Q: What does DFT-PBE give for tetragonal Mn4SiP8 (I41/a)?
A: The lattice parameter a is 11.13 Å and the unit cell dimension c is 6.452 Å.

Q: What does DFT-PBE give for β-MgPd3 (Pm-3m)?
A: The average volume per atom is 16 A^3/atom.

Q: What does DFT-PBE give for ZrGe2SiO8 (Amm2)?
A: The calculated density is 5.289 g cm⁻³, the mean nearest-neighbour distance is 1.875 Å, the lattice parameter a is 6.460 Å, the lattice parameter b is 12.97 Å and the unit cell dimension c is 5.885 Å.

Task: estimate the DFT-PBEsol result for tetragonal TaVSe5 (I4mm).
Answer: density of electronic states g(E) within roughly 0.2 eV on either side of the Fermi level 0.635 states/eV per atom, spin polarization around the Fermi energy 19.09 % and maximum local spin moment 0.605 μ_B

Q: What does GFN1-xTB (tight binding) give for TiO2(B) (C2/m) (at 4 GPa)?
A: The minimum optical phonon frequency ω_min at the Γ point (imaginary modes negative) is 112.3 1/cm.

Q: What does DFT-PBE give for trigonal AgCuCl2 (P3m1) ((0001) in-plane biaxial strain of +3.6%, no out-of-plane cell relaxation) (remark: without LO-TO splitting)?
A: The maximum zone-center phonon frequency (no LO-TO splitting) is 213 1/cm.

Task: estimate the DFT-PBE result for orthorhombic ordered Ti0.5Zr0.5Ge (Cmmm) (pressure: 5 GPa).
Answer: average volume per atom 17 A^3/atom

Q: What does DFT (r2SCAN) give for tetragonal Mn6AuGaC2 (P4/mmm) (-0.5% isotropic strain within the (100) plane) (remark: doubtful: it includes the strain energy of another functional's geometry)?
A: The total energy per atom referenced to zero strain is 4.064 meV/atom.

Task: estimate the hybrid DFT (HSE06) result for TiMoN2 (Pmm2).
Answer: calculated bandgap energy 0.0 eV

Task: estimate the DFT-PBE result for Sn3Si5 (R3m).
Answer: calculated density 3.973 g cm⁻³, mean nearest-neighbour distance 2.464 Å, lattice parameter a 4.186 Å, unit cell dimension c 41.03 Å and average nearest-neighbor distance at the 4-coordinate Sn site 2.637 Å

Q: What does DFT (r2SCAN) give for K3Ta2NbO9 (P4/mmm) (+4.5% shear strain between [100] and [001])?
A: The total energy per atom referenced to zero strain is 8.498 meV/atom and the shearing stress is 4.766 GPa.

Task: estimate the DFT (r2SCAN) result for LaRu4P12 (Im-3) (-1.6% biaxial strain in the (111) plane).
Answer: density of electronic states g(E) within roughly 0.4 eV on either side of the Fermi level 0.193 states/eV per atom, total energy per atom referenced to zero strain 9.374 meV/atom and mean biaxial stress (tension positive) -6.152 GPa

Q: What does MS2 give for tetragonal ScBN2 (P4/mmm) (remark: doubtful)?
A: The density of electronic states g(E) within roughly 0.2 eV on either side of the Fermi level is 0.180 states/eV per atom.

Task: estimate the HSE06@PBE result for chalcopyrite In0.5Ga0.5P (I-42d) ((001) in-plane biaxial strain of +3%, no out-of-plane cell relaxation).
Answer: calculated bandgap energy 1.4 eV
In the lab, unstrained In0.5Ga0.5P (alloy, F-43m) shows a band gap of 1.9 eV (298 K, direct, random alloy (disordered Ga/In)).

Q: What does DFT (r2SCAN) give for rhombohedral Li2V3SbO8 (R-3m)?
A: The maximum local spin moment is 1.830 μ_B.

Q: What does DFT-PBE give for ZrTi3Si8 (C222) (+2% uniaxial strain along [100])?
A: The calculated bandgap energy is 0.0 eV.

Task: estimate the Stillinger-Weber (force field) result for rhombohedral ordered Hg0.2Zn0.8S0.8Se0.2 (R3m).
Answer: elastic constant C44 25.40 GPa

Task: estimate the DFT-PBE result for tetragonal Co2FeIn (P4/mmm) (keeping the Co2FeAl lattice).
Answer: Fermi-surface average of v_F 4.672 10⁵ m/s and maximum local spin moment 2.717 μ_B

Task: estimate the AM05 result for tetragonal ordered Hf0.25Zr0.75O2 (P-4m2) (ε_[110] = +2.4%, uniaxial).
Answer: total energy per atom referenced to zero strain 8.002 meV/atom and σ (uniaxial, tension positive) 10.01 GPa

Task: estimate the DFT-PBEsol result for tetragonal WFeZn2 (P4/mmm).
Answer: average volume per atom 13 A^3/atom

Q: What does revPBE give for tetragonal FePt2Ni (P4/mmm)?
A: The net magnetization is 1.2 μB per atom.

Q: What does DFT (r2SCAN) give for orthorhombic In2GaSb3 (Imm2) (ε_[010] = +1.6%, uniaxial)?
A: The average volume per atom is 33 A^3/atom.

Q: What does PET-MAD-S 1.6 (machine-learned potential) give for AsRuO3 (R3m) (+1.6% biaxial strain in the (0001) plane)?
A: The total energy per atom referenced to zero strain is 3.809 meV/atom and the mean biaxial stress (tension positive) is 2.883 GPa.

Task: estimate the HSE06@PBE result for KSr2AsI2 (P-6m2).
Answer: calculated lowest direct bandgap 1.696 eV